Simulation summary

DFT-PBE predicts that a neutral In-on-Al antisite (next to 4 Al, 4 In and 4 Zr) in ordered ZrIn1.5Al1.5 in P-4m2, #115 (periodic cell with 32 atoms) has a mean outward relaxation of the nearest neighbours around the defect of 0.055 Å and a maximum change in position of a host atom of 0.070 Å.
DFT-PBE predicts that a neutral Zr-site vacancy in beta-zirconium monosilicide (periodic cell with 28 atoms) has a mean outward relaxation of the nearest neighbours around the defect of -0.060 Å and a maximum change in position of a host atom of 0.097 Å.
DFT-PBE gives a neutral As-site vacancy in MnNaAs in P4/nmm, #129 (periodic cell with 24 atoms) a mean outward relaxation of the nearest neighbours around the defect of -0.128 Å and a maximum change in position of a host atom of 0.138 Å.
DFT-PBE gives a neutral Zn-site vacancy (site 1 of 3) in ordered Mg0.5Zn0.5Se in P3m1, #156 (periodic cell with 36 atoms) a mean outward relaxation of the nearest neighbours around the defect of 0.076 Å and a maximum change in position of a host atom of 0.209 Å.
rev-vdW-DF2 predicts that a neutral W-site vacancy in WO2 (tungsten dioxide) in P63/mmc, #194 (periodic cell with 24 atoms) has a mean outward relaxation of the nearest neighbours around the defect of 0.075 Å and a maximum change in position of a host atom of 0.122 Å.
DFT-PBE gives a neutral H vacancy (site 2 of 2) in CuH2AsO4 in Pna21 (32-atom cell) a mean outward relaxation of the nearest neighbours around the defect of 0.031 Å and a maximum change in position of a host atom of 0.599 Å.
DFT-r2SCAN predicts that a neutral Mo-site vacancy in RuMoN2 in P63/mmc, #194 (periodic cell with 32 atoms) has a mean outward relaxation of the nearest neighbours around the defect of 0.070 Å and a maximum change in position of a host atom of 0.498 Å.
DFT-PBE predicts that a neutral Mo-on-Cu antisite (3-fold site) in MoSnCu2S6 in R3, #146 (periodic cell with 30 atoms) has a mean outward relaxation of the nearest neighbours around the defect of -0.176 Å and a maximum change in position of a host atom of 1.245 Å.
DFT-PBEsol predicts that a neutral N-on-C antisite in Si2CN4 in Aea2, #41 (periodic cell with 28 atoms) has a mean outward relaxation of the nearest neighbours around the defect of -0.066 Å and a maximum change in position of a host atom of 0.184 Å.
DFT (LDA) gives a neutral Sr vacancy in Sr2FeCoO6 in Fm-3m (40-atom cell) a mean outward relaxation of the nearest neighbours around the defect of 0.045 Å and a maximum change in position of a host atom of 0.076 Å.
DFT-PBE gives a neutral Sc-on-Al antisite in ordered Sc0.75Al0.25N in I4/mmm, #139 (periodic cell with 32 atoms) a mean outward relaxation of the nearest neighbours around the defect of 0.062 Å and a maximum change in position of a host atom of 0.093 Å.
DFT-PBEsol predicts that a neutral Si-on-Ge antisite (next to 2 Si, 5 Ti and 2 Zr) in ZrTiSiGe in Pm (32-atom cell) has a mean outward relaxation of the nearest neighbours around the defect of -0.028 Å and a maximum change in position of a host atom of 0.050 Å.
DFT-PBE predicts that a neutral Al-on-Ga antisite (4-fold site) in ordered In0.5GaAl0.5O3 in Cm, #8 (periodic cell with 30 atoms) has a mean outward relaxation of the nearest neighbours around the defect of -0.077 Å and a maximum change in position of a host atom of 0.089 Å.
DFT-PBE predicts that a neutral Ga-on-Al antisite (site 3 of 3) in ordered Ga0.625Al0.375As in P3m1, #156 (periodic cell with 48 atoms) has a mean outward relaxation of the nearest neighbours around the defect of 0.013 Å and a maximum change in position of a host atom of 0.019 Å.
DFT-PBE predicts that a neutral Cd-on-Zn antisite (site 3 of 4) in CdZn4S4Se in Cm (30-atom cell) has a mean outward relaxation of the nearest neighbours around the defect of 0.152 Å and a maximum change in position of a host atom of 0.152 Å.
DFT-PBEsol predicts that a neutral O-site vacancy (site 1 of 3) in ordered Hf0.25Ti0.75O2 in Cmmm, #65 (periodic cell with 24 atoms) has a mean outward relaxation of the nearest neighbours around the defect of 0.377 Å and a maximum change in position of a host atom of 0.443 Å.
DFT-PBEsol gives a neutral vanadium-site vacancy (5-fold site) in ordered Hf0.5Ti0.5VO4 in Cm, #8 (periodic cell with 36 atoms) a mean outward relaxation of the nearest neighbours around the defect of 0.157 Å and a maximum change in position of a host atom of 0.270 Å.
DFT-r2SCAN gives a neutral Ge-on-Si antisite in ordered Si0.5Ge0.5O2 in Pnc2, #30 (periodic cell with 24 atoms) a mean outward relaxation of the nearest neighbours around the defect of 0.069 Å and a maximum change in position of a host atom of 0.079 Å.
DFT-PBE predicts that a neutral Ag-site vacancy in B2 AgZn (periodic cell with 32 atoms) has a mean outward relaxation of the nearest neighbours around the defect of -0.164 Å and a maximum change in position of a host atom of 0.164 Å.
PBE+D3(BJ) gives a neutral Se vacancy (site 2 of 3) in Nb2SSe3 in P-6m2 (36-atom cell) a mean outward relaxation of the nearest neighbours around the defect of 0.227 Å and a maximum change in position of a host atom of 0.507 Å.
PBE+D3(BJ) predicts that a neutral Mo-site vacancy (site 2 of 6) in Mo6Li2P3Cl3 in Pm, #6 (periodic cell with 28 atoms) has a mean outward relaxation of the nearest neighbours around the defect of -0.101 Å and a maximum change in position of a host atom of 0.593 Å.
DFT (LDA) predicts that a neutral Ba-site vacancy in OsCaBa2O6 in Fm-3m, #225 (periodic cell with 30 atoms) has a mean outward relaxation of the nearest neighbours around the defect of 0.072 Å and a maximum change in position of a host atom of 0.114 Å.
DFT-PBEsol gives a neutral Ta-site vacancy in ordered TaAs0.5P0.5 in P-6m2, #187 (periodic cell with 36 atoms) a mean outward relaxation of the nearest neighbours around the defect of -0.018 Å and a maximum change in position of a host atom of 0.060 Å.
DFT (LDA) gives a neutral Nb-site vacancy in NbHfN2 in P-3m1, #164 (periodic cell with 32 atoms) a mean outward relaxation of the nearest neighbours around the defect of 0.073 Å and a maximum change in position of a host atom of 0.087 Å.
DFT-PBEsol predicts that a neutral O-site vacancy in Na3VO4 (sodium orthovanadate) in I-42m, #121 (periodic cell with 32 atoms) has a mean outward relaxation of the nearest neighbours around the defect of 0.199 Å and a maximum change in position of a host atom of 0.201 Å.
DFT-PBE gives a neutral Bi-on-Au antisite in Au2Bi in Fd-3m (24-atom cell) a mean outward relaxation of the nearest neighbours around the defect of 0.079 Å and a maximum change in position of a host atom of 0.137 Å.
DFT-PBEsol gives a neutral Se-site vacancy (next to 1 Al and 3 Ni) in Ni4AlLiSe8 in I-4m2, #119 (periodic cell with 28 atoms) a mean outward relaxation of the nearest neighbours around the defect of 0.585 Å and a maximum change in position of a host atom of 1.746 Å.
DFT-PBEsol gives a neutral Zn-site vacancy (next to 4 S) in ordered Mg0.25Zn0.75S0.75Se0.25 in R3m, #160 (periodic cell with 32 atoms) a mean outward relaxation of the nearest neighbours around the defect of -0.009 Å and a maximum change in position of a host atom of 0.134 Å.
r2SCAN+rVV10 gives a neutral Mo-on-Te antisite (site 4 of 4) in ReMo3Te8 in Pmm2, #25 (periodic cell with 24 atoms) a mean outward relaxation of the nearest neighbours around the defect of -0.159 Å and a maximum change in position of a host atom of 0.204 Å.
DFT-PBEsol gives a neutral Al-on-B antisite in AlBN2 in P3m1 (under -1% of biaxial strain in the (0001) plane, 36-atom cell) a mean outward relaxation of the nearest neighbours around the defect of 0.205 Å and a maximum change in position of a host atom of 0.207 Å.
DFT-PBE gives a neutral As-site vacancy (next to 3 Al and 1 Ga) in Al2GaPAs2 in P3m1, #156 (+1.5% biaxial strain in the (0001) plane of the ordered structure, 24-atom supercell) a mean outward relaxation of the nearest neighbours around the defect of -0.129 Å and a maximum change in position of a host atom of 0.475 Å.
DFT-PBE predicts that a neutral Ti-on-Ge antisite in ordered TiSi0.5Ge0.5 in C2/m, #12 (periodic cell with 32 atoms) has a mean outward relaxation of the nearest neighbours around the defect of -0.049 Å and a maximum change in position of a host atom of 0.296 Å.